First-principles data

r2SCAN with HSE06 band edges gives Vac_O in BaSbO2Cl (No. 63) (remark: further charges may be stable) a no. of unpaired electrons for defect charge +2 of 0.00, a no. of unpaired electrons for defect charge 0 of 0.00, a no. of unpaired electrons for defect charge -1 of 1 and a no. of unpaired electrons for defect charge -2 of 0.00. r2SCAN with HSE06 band edges predicts that N_O in Bi2S6O21 (No. 2) (Wyckoff position 2i (0.26, 0.72, 0.44)) has a no. of unpaired electrons for defect charge +1 of 0.00, a no. of unpaired electrons for defect charge 0 of 1 and a no. of unpaired electrons for defect charge -1 of 0.00. r2SCAN with HSE06 band edges predicts that S_Se in ordered MgSe0.2S0.8 (No. 139) (remark: Its formation energy is below zero at every Fermi level, so either the crystal takes up this defect in bulk, or a competing phase that would limit it isn't listed) has a no. of unpaired electrons for defect charge +1 of 1 and a no. of unpaired electrons for defect charge 0 of 0.00. r2SCAN with HSE06 band edges predicts that N on O's site in P4ON6 (Pnnm) has a no. of unpaired electrons for defect charge +1 of 0.00, a no. of unpaired electrons for defect charge 0 of 1 and a no. of unpaired electrons for defect charge -1 of 0.00. r2SCAN+rVV10 with HSE06 band edges predicts that La_Ba in Ba2TiS4 (No. 11) (crystallographic site 2e, x/a = 0.21, y/b = 0.25, z/c = 0.04) (remark: further charges may be stable) has a no. of unpaired electrons for defect charge +1 of 0.00 and a no. of unpaired electrons for defect charge 0 of 1. r2SCAN with HSE06 band edges predicts that Vac_P in CuSi2P3 (No. 9) (4a (0.12, 0.08, 0.37)) (remark: further charges may be stable) has a no. of unpaired electrons for defect charge 0 of 1 and a no. of unpaired electrons for defect charge -1 of 0.00. r2SCAN with HSE06 band edges gives C_O in barium titanium oxide (No. 38) (crystallographic site 4e, x/a = 0.5, y/b = 0.24, z/c = 0.27) (remark: By its imaginary polar vibration the perfect crystal would distort at 0 K, and these numbers are for the undistorted form) a no. of unpaired electrons for defect charge +4 of 0.00, a no. of unpaired electrons for defect charge 0 of 0.00, a no. of unpaired electrons for defect charge -1 of 1 and a no. of unpaired electrons for defect charge -2 of 0.00. r2SCAN with HSE06 band edges predicts that Li_i in Ti(SeO3)2 (No. 14) (remark: further charges may be stable) has a no. of unpaired electrons for defect charge +1 of 0.00 and a no. of unpaired electrons for defect charge 0 of 1. r2SCAN+rVV10 with HSE06 band edges gives Te_Bi in BiSb3Te6 (No. 166) a no. of unpaired electrons for defect charge +1 of 0.00 and a no. of unpaired electrons for defect charge 0 of 1. r2SCAN with HSE06 band edges predicts that F_i in BaTaF7 (No. 205) has a no. of unpaired electrons for defect charge +1 of 0.00, a no. of unpaired electrons for defect charge 0 of 1 and a no. of unpaired electrons for defect charge -1 of 0.00. r2SCAN with HSE06 band edges predicts that N on O's site in CaZrSi2O7 (C2) (site 2b at 0 0.23 0.5) has a no. of unpaired electrons for defect charge +1 of 2, a no. of unpaired electrons for defect charge 0 of 1 and a no. of unpaired electrons for defect charge -1 of 0.00. r2SCAN+rVV10 with HSE06 band edges gives Vac_Mg in AgMg2InSe4 (No. 8) (2a (0.23, 0, 0.58)) a no. of unpaired electrons for defect charge 0 of 0.00, a no. of unpaired electrons for defect charge -1 of 1 and a no. of unpaired electrons for defect charge -2 of 0.00. r2SCAN with HSE06 band edges gives In_Si in alpha-trisilicon tetranitride (6c (0.08, 0.51, 0)) (remark: further charges may be stable) a no. of unpaired electrons for defect charge +1 of 0.00, a no. of unpaired electrons for defect charge 0 of 1 and a no. of unpaired electrons for defect charge -1 of 0.00. r2SCAN with HSE06 band edges predicts that Pt on Cu's site in BiCuPtS3 (P212121) (remark: further charges may be stable) has a no. of unpaired electrons for defect charge +1 of 2, a no. of unpaired electrons for defect charge 0 of 1 and a no. of unpaired electrons for defect charge -1 of 0.00. r2SCAN with HSE06 band edges gives O vacancy in UO2Cl2 (Pnma) (site 4c at 0.3 0.25 0.94) (remark: further charges may be stable) a no. of unpaired electrons for defect charge +2 of 0.00, a no. of unpaired electrons for defect charge +1 of 1 and a no. of unpaired electrons for defect charge 0 of 2. r2SCAN with HSE06 band edges predicts that P_N in lithium azide (No. 12) (2d position, fractional coordinates 0, 0.5, 0.5) has a no. of unpaired electrons for defect charge +1 of 1, a no. of unpaired electrons for defect charge 0 of 0.00, a no. of unpaired electrons for defect charge -1 of 1 and a no. of unpaired electrons for defect charge -2 of 0.00.